At the r²SCAN level, Zn6AgLa2 (space group Fm-3m) shows a second-order elastic constant C11 of 103 GPa, a second-order elastic constant C12 of 50.5 GPa and a second-order elastic constant C44 of 0.0 GPa. According to r²SCAN, Fe2Mn2VTaGe2 (space group P-4m2) has an absorption cross section per unit volume of a small sphere in water from 400 to 700 nm of 12 μm²/μm³ and an absorption cross section per unit volume of a small sphere in water from 700 to 1350 nm of 3.5 μm²/μm³. According to r²SCAN, CuPtRhSc (space group Pmmm) has an absorption cross section per unit volume of a small sphere in water from 400 to 700 nm of 10 μm²/μm³ and an absorption cross section per unit volume of a small sphere in water from 700 to 1350 nm of 4.4 μm²/μm³. At the r²SCAN level, Ga2La6N (space group C2/m) shows an imaginary part of the interband dielectric function at 0.5 eV of 75, an imaginary part of the interband dielectric function at 0.75 eV of 44, an imaginary part of the interband dielectric function at 1 eV of 38, an imaginary part of the interband dielectric function at 1.25 eV of 30, an imaginary part of the interband dielectric function at 1.5 eV of 26 and an imaginary part of the interband dielectric function at 2 eV of 18. According to r2SCAN+U, CuFe5P6O24 (space group R3) has a second-order elastic constant C11 of 250 GPa, a second-order elastic constant C12 of 129 GPa, a second-order elastic constant C13 of 101 GPa, a second-order elastic constant C33 of 216 GPa, a second-order elastic constant C44 of 51.3 GPa and a second-order elastic constant C14 of 4.0 GPa. According to r²SCAN, Zn4Mg5 (space group P63/mcm) has a L* (CIELAB colour) of 94, an a* value of 0.00, a CIELAB b* of 0.00 and a C* (CIELAB color) of 0.00. At the r²SCAN level, AuRhLaGe2 (space group P4/nmm) shows a La 5d PDOS per atom integrated over occupied states of 2.1, an occupied La 5d band center relative to the Fermi level of -2.56 eV, a La 4f PDOS per atom integrated over occupied states of 0.2, an occupied La 4f band center relative to the Fermi level of -1.87 eV, a Rh 4d PDOS per atom integrated over occupied states of 8.4 and an occupied Rh 4d band center relative to the Fermi level of -2.73 eV. According to r²SCAN, Ga2MnSc6 (space group P-62m) has a nearest-neighbour Sc–Mn distance of 2.72 Å and a nearest-neighbour Sc–Ga distance of 2.94 Å. According to r2SCAN+rVV10 shifted to the HSE06 gap, C14H8O4 (space group P21/c) has a calculated onset energy in excess of the band gap E_g of 0.07 eV, a photon energy at which the direct absorption coefficient reaches 10 μm⁻¹ of 2.60 eV, a direct absorption coefficient at 589 nm of 0.00 per μm and a theoretical maximum power conversion efficiency of a 0.5 μm thick solar cell from direct absorption of 12.1 %. According to r2SCAN+rVV10, C6H12Cl4Hg2N4 (space group Fddd) has a zz component of the N electric-field-gradient tensor in its principal axis system of -8.16 ×10²¹ V/m², a quadrupole asymmetry parameter for nitrogen of 0.02, a magnitude of e²qQ/h at the N site of 4.03 MHz, a highest pure quadrupole resonance frequency of nitrogen of 3.05 MHz, a zz component of the Cl electric-field-gradient tensor in its principal axis system of 18.6 ×10²¹ V/m² and a quadrupole asymmetry parameter for chlorine of 0.20. At the r2SCAN+U level, V4Ni2O9 (space group Cc) shows a second-order elastic constant C44 of 90.4 GPa, a second-order elastic constant C55 of 89.3 GPa, a second-order elastic constant C66 of 86.4 GPa, a second-order elastic constant C15 of 1.0 GPa, a second-order elastic constant C25 of -0.3 GPa and a second-order elastic constant C35 of 4.8 GPa. At the r2SCAN+U level, PuPb2RbBr8 (space group P2/m) shows a local magnetic moment on Pu of 4.81 μB. At the r²SCAN level, L21 AlNbFe2 shows a bulk modulus K of 227 GPa. At the HSE level, Zr2FeF11 (space group Ibam) shows a calculated energy gap of 5.13 eV. At the r²SCAN level, Ga2CoMgLa (space group P4/mmm) shows a zz component of the Ga electric-field-gradient tensor in its principal axis system of -12.6 ×10²¹ V/m², a quadrupole asymmetry parameter for gallium of 0.61, a magnitude of e²qQ/h at the Ga site of 52.0 MHz and a highest pure quadrupole resonance frequency of gallium of 27.6 MHz. According to r2SCAN+U, KCo2ScF8 (space group C2/m) has a conduction-band density-of-states effective mass of 34 m_e, a N_C (300 K) of 4.9e+21 cm⁻³, a spacing of the two lowest conduction bands in the spin channel of the CBM of 0.15 eV, a hole effective mass of 39 m_e, a m*_DOS,h of 24 m_e and a N_v at 300 K of 2.9e+21 cm⁻³. According to r²SCAN, CePaSi2O8 (space group I-4m2) has a magnetic polarization J of 0.075 T. According to r²SCAN, Ni4MnCe (space group F-43m) has a zz component of the Ce electric-field-gradient tensor in its principal axis system of 0.00 ×10²¹ V/m², a zz component of the Mn electric-field-gradient tensor in its principal axis system of 0.00 ×10²¹ V/m², a zz component of the Ni electric-field-gradient tensor in its principal axis system of -3.42 ×10²¹ V/m², a quadrupole asymmetry parameter for nickel of 0.00, a magnitude of e²qQ/h at the Ni site of 13.4 MHz and a highest pure quadrupole resonance frequency of nickel of 6.70 MHz. At the r2SCAN+rVV10 level, IrBr3 (space group P-31m) shows an E_form of -0.38 eV atom⁻¹. In experiments on IrBr3 (C2/m), the formation enthalpy is -33.1 kcal/mol (298 K). According to HSE, TlMnInBr6 (space group P-31c) has a calculated direct band gap of 3.23 eV and a calculated E_g (with SOC) of 2.96 eV. At the r2SCAN+rVV10 level, Ba3Te (space group R-3m) shows a calculated energy gap of 0.00 eV. According to r²SCAN, IrRhYGe2 (space group P4/nmm) has a Fermi-level density of states g(E_F) in the presence of SOC of 0.51 per eV per atom. According to r²SCAN, Ba4PbF10 (space group I4/mmm) has a basal-plane hole effective mass of 3.8 m_e. According to HSE, CaSr2Se3 (space group Immm) has a calculated direct band gap of 3.58 eV, a calculated E_g (with SOC) of 2.88 eV and a calculated direct band gap with SOC of 3.51 eV.